Simulation summary

nickel germanide (Ni5Ge) (Cmmm), (010) facet, slab thickness = 5.2 Å by PET-OMat-S (machine-learned potential) -> surface energy 2.40 J/m2
calcium bismuth oxide (CaBi2O6) (P-31m), neutral bismuth-site vacancy, 27-atom host supercell, chemical potentials taken from the elemental phases by DFT-PBEsol -> formation energy 6.49 eV